Simulation summary

Formula  Symmetry  Case  Theory  Remark  Result
WRhPtNi  I-4m2  (100) surface, 3.8 Å film  vdW-DF  -  calculated energy gap 0.00 eV
Mo4MnB2Si  Fmmm  Fe substituting for Mo, 1 in 16  r2SCAN meta-GGA  not the ground state  electronic density of states near the Fermi level (within about 0.4 eV) 0.528 states/eV per atom; spin polarization around the Fermi energy 17.11 %; net magnetic moment of the simulation cell (spin only) 13.46 μ_B; largest atomic spin magnetic moment 2.769 μ_B
CdSiN2  Pna21  (010) surface, 10.0 Å film  GGA-PBEsol  -  valence band maximum below the vacuum level 5.73 eV
trigonal Zr2NbMo3N6  P312  Zr-site Hf (site 1 of 2), substituted fraction x = 1/6  r2SCAN meta-GGA  -  electronic density of states near the Fermi level (within about 0.4 eV) 0.380 states/eV per atom